DFT results

Formula, Space group, Case, Theory, Result
tetragonal zirconium palladium indium phosphide Zr2Pd2InP, "I-42d, No. 122", +1.5% biaxial strain in the (100) plane, r2SCAN, "median energy of the optical transitions 2.627 eV; energy relative to the unstrained cell 4.841 meV/atom; mean in-plane stress, positive in tension 2.593 GPa"
orthorhombic sodium cadmium bromide Na2CdBr4, "Cmmm, No. 65", "-2.25% uniaxial strain along [001], other dimensions held", mTASK, median energy of the optical transitions 11.85 eV